Computed values

Formula & Symmetry & Case & measured & Theory & Remark & Result \\
\hline
orthorhombic Si$_{2}$CO$_{6}$ & C222 & 5 GPa & - & r²SCAN+rVV10 & - & calculated band gap 6.57 eV \\
tetragonal Fe$_{2}$Ni & I4/mmm & - & - & GGA-PBEsol & - & net moment 1.92 μB per atom \\
hexagonal calcium silicon nitride (CaSiN$_{2}$) & P$\bar{6}$m2 & - & - & GGA-PBEsol & - & density of states within about 0.2 eV of the Fermi level 0.782 states/eV per atom; mean Fermi velocity 3.076 10⁵ m/s \\
orthorhombic InCuO & Cmme & 15 GPa & - & GGA-PBEsol & - & calculated band gap 0.00 eV \\
CoBr2 & - & sheet, on the lattice of CoCl2 & - & r²SCAN & - & mean distance to the nearest neighbour 2.539 Å; height between the outermost atoms 3.017 Å; mean distance from the Br site to its 3 nearest neighbours 2.539 Å \\
orthorhombic Hf$_{3}$ZrO$_{8}$ & Amm2 & under biaxial strain of +0.8% in the (100) plane & - & r²SCAN & - & volume 11.1 Å³ per atom \\
HfTaPd2Si4 & Pm & +2% biaxial strain in the (100) plane, other dimensions held & - & PET-OMat-S (machine-learned potential) & - & energy relative to the unstrained cell 10.86 meV/atom; mean in-plane stress, positive in tension 5.203 GPa \\
MnCoGeSi & P21 & +2% biaxial strain in the (001) plane, other dimensions held & - & GGA-PBEsol & - & mean distance to the nearest neighbour 2.345 Å \\
hexagonal Pb$_{5}$HgTe$_{6}$ & P$\bar{6}$m2 & - & - & MACE-MPA-0 (machine-learned potential) & - & volume 43.5 Å³ per atom \\
tetragonal AgIn & P4/mmm & under biaxial strain of +3.6% in the (001) plane & - & PET-OMat-S (machine-learned potential) & without LO-TO splitting & top optical phonon 106 cm⁻¹ \\
orthorhombic ZrTa$_{3}$C$_{4}$ & Pmm2 & - & - & GGA-PBE & - & volume 12.1 Å³ per atom \\
diamond-cubic Ge & Fd-3m & - & Poisson's ratio 0.28, microindentation hardness 7.8 GPa, longitudinal speed of sound 5400 m/s (low frequency), transverse speed of sound 3.18 km/s (298 K, quasi-isotropic), Debye temperature 375 K (single crystal, from elastic constants, measured elastic constants) & GGA-PBEsol & - & Poisson's ratio (Hill average) 0.214; Vickers hardness (empirical estimate) 7.247 GPa; longitudinal speed of sound in a polycrystal 4.992 km/s; transverse speed of sound in a polycrystal 3.012 km/s; elastic Debye temperature 349.7 K \\